{"formula": "baddeleyite-type hafnium oxide", "case": "Nb–Lu complex (Nb_Hf–Lu_Hf), charge +1, spin 1/2, about C1 symmetry, nucleus: O with 3 Hf at 2.03 to 2.16 Å, 2.74 Å from the atom with the most spin", "xc": "r2SCAN on HSE06 geometries", "remark": "in a test radical the isotropic part was over 25% off the all-electron value", "Fermi contact hyperfine coupling a_iso of ¹⁷O [MHz]": -13.9, "A_dip(¹⁷O) (A∥ = A_iso + 2A_dip) [MHz]": -13.6}